First-principles data

At the ωB97M-V/SMD//B3LYP-D4 level, the transition state in the aqueous cleavage of the Ga-N bond of [Ga(OH)3-NH2]⁻ (a cluster model of GaN in an alkali) by water (3 further explicit waters, in pure water, hydrolysis; at this point: Ga-N breaks) shows a WBI of the Ga–N bond to the leaving group of 0.12, a net atomic charge of the gallium centre from intrinsic atomic orbitals of 1.30 e and a leaving-nitrogen IAO charge of -0.83 e.
According to ωB97M-V/SMD//B3LYP-D4, the intermediate in the aqueous cleavage of the Ga-N bond of Ga(OH)2(H2O)-NHGa(OH)2(H2O) (a cluster model of GaN) by H2O2 (keeping its O-O bond) (3 further explicit waters, etchant at 1 mol/L, a path on which the metal first binds the new group; at this point: with the bond whole and a new group other than water on the metal) has a WBI of the Ga–N bond to the leaving group of 0.52, a net atomic charge of the gallium centre from intrinsic atomic orbitals of 1.36 e and a leaving-nitrogen IAO charge of -0.95 e.